Simulation summary

Co₃CuSn₄ (space group P3m1) / DFT-HSE06 / D(E) averaged from about 0.2 eV below to about 0.2 eV above E_F 0.409 states/eV per atom / spin polarization near the Fermi level -18.90 % / largest on-site spin moment 2.303 μ_B
ScPtAuCu (space group Pmmm) / PBEsol+SOC / D(E) averaged from about 0.2 eV below to about 0.2 eV above E_F 0.720 states/eV per atom / average v_F 3.210 10⁵ m/s
AsSb₂Se₄ (space group R3̄m), lattice fixed to that of AsSb₂Te₄ / TM (remark: doubtful: a control may not isolate what it is meant to, or may not be quite as described) / D(E) averaged from about 0.2 eV below to about 0.2 eV above E_F 0.340 states/eV per atom
ZrTiVN3 (space group P3m1), +2.4% biaxial strain in the (0001) plane, other dimensions held / DFT (LDA) / D(E) averaged from about 0.2 eV below to about 0.2 eV above E_F 0.566 states/eV per atom
Si2Te3 (space group P-31m) / TM / D(E) averaged from about 0.2 eV below to about 0.2 eV above E_F 0.366 states/eV per atom
TiMo₂S₆ (space group Cm), under biaxial strain of +1% in the (100) plane / DFT (LDA) / D(E) averaged from about 0.2 eV below to about 0.2 eV above E_F 0.366 states/eV per atom
UCuAs₂ (space group P4/nmm), under biaxial strain of +1.5% in the (001) plane / OFR2 / D(E) averaged from about 0.2 eV below to about 0.2 eV above E_F 0.982 states/eV per atom / spin polarization near the Fermi level 73.00 % / largest on-site spin moment 2.098 μ_B
RuPt₂AgCu₄ (space group R3̄m), under biaxial strain of +0.5% in the (112̄0) plane / DFT-r2SCAN / D(E) averaged from about 0.2 eV below to about 0.2 eV above E_F 0.496 states/eV per atom / spin polarization near the Fermi level -56.48 % / largest on-site spin moment 1.736 μ_B